First-principles data

Within PBE+D3(BJ), Na2CuClBr2 in P3m1 (remark: doubtful) is found to have a direction-averaged hole mass mh (harmonic mean) of 2.353 mₑ. Within PBEsol, Al3 Cd1 Ga1 O8 Zn1 in #160 (+1.5% (0001) biaxial strain, out-of-plane dimension fixed) is found to have a direction-averaged hole mass mh (harmonic mean) of 1.600 mₑ, an energy difference ΔE with respect to the unstrained lattice of 6.023 meV atom⁻¹ and a half-trace of the in-plane stress tensor (compression negative) of 6.113 GPa. An ultrathin sheet of In1 S1 was studied in PBE, where its VBM depth below vacuum equals 6.3 eV. Al1 Ga1 N1 P1 in #156 was studied in LAK (remark: doubtful: the gap is so narrow that the bands may be crossed or inverted), where its calculated minimum direct energy gap equals 0.129 eV. Na2InAl in F-43m was studied in SevenNet-l3i5 (machine-learned potential), where its average volume per atom equals 24 Å^3/atom. Within mBJ, Na1 Nb1 S1 Se1 in #187 (under uniaxial strain of -0.75% in the [0001] direction) is found to have a calculated minimum direct energy gap of 0.721 eV. Within LDA, wurtzite BP (under uniaxial strain of +3% in the [11-20] direction) is found to have a frequency of the lowest Γ-point optical mode (negative values denote imaginary frequencies) of 210.3 1/cm. Pt1 Si4 Ta1 in #38 was studied in PBE, where its calculated Eg equals 0.0 eV.